Computed values

When In5P3Sb2 (Imm2) is calculated with PET-OMAD-S (machine-learned potential), the bulk modulus B$_{0}$ is 53 GPa.
When K$_{2}$MgNa$_{2}$P$_{4}$Zn$_{3}$ (Fmm2, orthorhombic) is calculated with HSE, the bulk modulus B$_{0}$ is 30 GPa.
We ran GGA-PBEsol on Br$_{2}$ClCs$_{2}$I$_{3}$S (Fmm2, orthorhombic) and found that its bulk modulus B$_{0}$ is 11 GPa.
We ran GGA-PBEsol on GePbSi$_{8}$ (R3m, rhombohedral) and found that its bulk modulus B$_{0}$ is 79 GPa.
When Fe3CoPt2 (P4/mmm) is calculated with GGA-PBEsol, the bulk modulus B$_{0}$ is 223 GPa.
When Hf$_{3}$N$_{4}$Zr (P4/mmm, tetragonal) is calculated with HSE, the bulk modulus B$_{0}$ is 283 GPa.
We ran PET-OMat-S (machine-learned potential) on CaNiPdSi2 (I-4m2) and found that its bulk modulus B$_{0}$ is 104 GPa.
We ran GGA-PBEsol on AlLa$_{2}$Zn$_{3}$ (Cm, monoclinic) and found that its bulk modulus B$_{0}$ is 55 GPa.